Compound; Space group; Case; Method; Remark; Result
AlFeGe; P4_2/mmc; -; r2SCAN; -; "density of states within about 0.2 eV of the Fermi level 0.547 states/eV per atom; shear modulus (Hill average) 88.43 GPa; Young's modulus (Hill average) 221.5 GPa; energy relative to the P4/nmm structure 93.38 meV/atom; Poisson's ratio (Hill average) 0.252; longitudinal speed of sound in a polycrystal 6.688 km/s"
C8H16N2O8S2; P-1; at 6 GPa; r2SCAN+D3(BJ); without LO-TO splitting; highest zone-center phonon 3398 cm-1
AlLaRu; C2/m; -; MACE-MPA-0 (machine-learned potential); -; volume 22.6 Å³/atom
Mn4MoNb5; P4/mmm; -; PET-OMat-S (machine-learned potential); -; formation energy -0.11 eV/atom